| crystal | space group | experiment | method | result |
|---|---|---|---|---|
| Na-Zn compound Na2Zn | Pnma | - | r2SCAN+rVV10 | theoretical density 2.17 g/cm^3; E_compound − E_competing phases 134 meV/atom; cohesive energy (E_coh) 1.22 eV/atom; DOS at the Fermi level 0.40 per eV per atom |
| KBaTiTaO6 | R3m | - | r2SCAN meta-GGA | theoretical density 6.47 g/cm^3; E_compound − E_competing phases 12 meV/atom; cohesive energy (E_coh) 6.41 eV/atom |
| delafossite CuGaO2 | - | density = 6.034 g/cm³ (X-ray) | r2SCAN meta-GGA | theoretical density 6.30 g/cm^3; E_compound − E_competing phases -15 meV/atom; cohesive energy (E_coh) 4.61 eV/atom |
| La-Cu-Bi compound LaCuBi2 | P4/nmm | - | r2SCAN+rVV10 | theoretical density 9.77 g/cm^3; E_compound − E_competing phases 5 meV/atom; cohesive energy (E_coh) 4.02 eV/atom; DOS at the Fermi level 0.31 per eV per atom |
| WSi2P4 | P6_3/mmc | - | r2SCAN+rVV10 | theoretical density 4.64 g/cm^3; E_compound − E_competing phases -10 meV/atom; cohesive energy (E_coh) 4.89 eV/atom |
| Pb2BiO2 (lead bismuth oxide) | C2/m | - | rev-vdW-DF2 | theoretical density 8.56 g/cm^3; E_compound − E_competing phases 34 meV/atom |
| Sr2P2Se6 | P21/c | - | r2SCAN+rVV10 | theoretical density 4.43 g/cm^3; E_compound − E_competing phases -154 meV/atom; cohesive energy (E_coh) 3.86 eV/atom |
| RbCaSb (rubidium calcium antimonide) | P4/nmm | - | r2SCAN+rVV10 | theoretical density 3.40 g/cm^3; E_compound − E_competing phases -98 meV/atom; cohesive energy (E_coh) 2.94 eV/atom |
| NaBaP (sodium barium phosphide) | P6_3/mmc | - | r2SCAN+rVV10 | theoretical density 3.77 g/cm^3; cohesive energy (E_coh) 3.24 eV/atom |
| antiperovskite Sr3SnO | Pm-3m | density = 4.78 g/cm³ (perovskite type) | r2SCAN meta-GGA | theoretical density 4.84 g/cm^3; E_compound − E_competing phases -56 meV/atom; cohesive energy (E_coh) 4.00 eV/atom |
| Na-Ag-Sn compound Na2Ag2Sn | P-3m1 | - | r2SCAN meta-GGA | theoretical density 5.12 g/cm^3; cohesive energy (E_coh) 2.27 eV/atom; DOS at the Fermi level 0.318 per eV per atom |
| Rb4HCl2 | R-3m | - | r2SCAN+rVV10 | theoretical density 2.49 g/cm^3; E_compound − E_competing phases 35 meV/atom; cohesive energy (E_coh) 2.52 eV/atom; DOS at the Fermi level 0.12 per eV per atom |
| orthorhombic ZnGeN2 | Pna21 | - | r2SCAN+rVV10 | theoretical density 6.12 g/cm^3; E_compound − E_competing phases -235 meV/atom; cohesive energy (E_coh) 4.23 eV/atom |
| Zn3In2S6 | P2/m | Zn3In2S6 (hexagonal): density = 4.23 g/cm³ | r2SCAN meta-GGA | theoretical density 4.23 g/cm^3; E_compound − E_competing phases 1 meV/atom; cohesive energy (E_coh) 3.33 eV/atom |
| KCu3S2 | C2/m | density = 4.46 g/cm³ (CsAg3S2 type, X-ray density, X-ray diffraction) | DFT (PBE) | theoretical density 4.43 g/cm^3; E_compound − E_competing phases 56 meV/atom; cohesive energy (E_coh) 3.40 eV/atom |
| NaGa(SeO3)2 | Pnma | - | r2SCAN meta-GGA | theoretical density 4.43 g/cm^3; E_compound − E_competing phases -39 meV/atom; cohesive energy (E_coh) 3.97 eV/atom |
| HBO2 | P2_12_12_1 | HBO2 (cubic, P-43n): density = 2.487 g/cm³ (single crystal) | r2SCAN+rVV10 | theoretical density 2.69 g/cm^3; E_compound − E_competing phases 26 meV/atom; cohesive energy (E_coh) 5.60 eV/atom |
| orthorhombic MoGe2 | - | MoGe2 (β, MoSi2 type, I4/mmm): density = 8.91 g/cm³ (calculated from X-ray cell) | r2SCAN meta-GGA | theoretical density 8.49 g/cm^3; E_compound − E_competing phases -77 meV/atom; cohesive energy (E_coh) 4.60 eV/atom; DOS at the Fermi level 0.10 per eV per atom |
| FrB3O5 | C2/c | - | r2SCAN meta-GGA | theoretical density 5.11 g/cm^3; E_compound − E_competing phases 64 meV/atom |
| SiC | P-6m2 | SiC (4H, P63mc): density = 3.16 g/cm³; SiC (phase not stated): cohesive energy = 1190 kJ/mol | r2SCAN+rVV10 | theoretical density 3.18 g/cm^3; cohesive energy (E_coh) 6.48 eV/atom |
| Ti2Ge2SbTe | P4/nmm | - | r2SCAN meta-GGA | theoretical density 6.72 g/cm^3; E_compound − E_competing phases 5 meV/atom; cohesive energy (E_coh) 4.19 eV/atom; DOS at the Fermi level 0.28 per eV per atom |
| LuIr2BeB (lutetium iridium beryllium boride) | P4/mmm | - | r2SCAN meta-GGA | theoretical density 13.49 g/cm^3; E_compound − E_competing phases 27 meV/atom; cohesive energy (E_coh) 6.46 eV/atom; DOS at the Fermi level 0.25 per eV per atom |
| Ir4ZnB3 (iridium zinc boride) | Pmmm | - | r2SCAN meta-GGA | theoretical density 15.66 g/cm^3; E_compound − E_competing phases 3 meV/atom; cohesive energy (E_coh) 6.37 eV/atom; DOS at the Fermi level 0.27 per eV per atom |
| OsSeS | Pmn2_1 | - | r2SCAN meta-GGA | theoretical density 9.79 g/cm^3; E_compound − E_competing phases 40 meV/atom; cohesive energy (E_coh) 4.88 eV/atom |